DFT results

When Mg4Nb2O9 (P321) (P321 ordering, 8% unlike pairs) is calculated with DFT (PBEsol), the calculated minimum direct band gap is 2.183 eV.
When NiRuAl3 (Cmmm) is calculated with r²SCAN+rVV10, the formation enthalpy is -0.60 eV/atom.
When Mg3WN4 (C2/m) ((001) in-plane biaxial strain of +0.5%) is calculated with DFT (r2SCAN), the calculated minimum direct band gap is 2.930 eV.
We ran DFT (r2SCAN) on Mg6SnO8 (Fm-3m) and found that its cell volume per atom is 10.3 Å³/atom.